## SrCaZn2Cl8 (I-4, tetragonal), applied [001]–[110] shear of +1.8%
DD-PBE0 results
computed VBM–CBM gap: 7.36 eV

## Ca6Se3S2 (C2/m, monoclinic)
DFT-PBEsol results
average volume per atom: 25.9 Å³ per atom

## Ba2AuP (R3m, rhombohedral)
TASK results
remark: doubtful
harmonic average of the effective mass of holes over crystal directions: 4.184 m0

## VCo (Pm-3m), on the lattice of VRu
HSEsol results
remark: without LO-TO splitting
highest optical phonon frequency at Γ: 237 cm^-1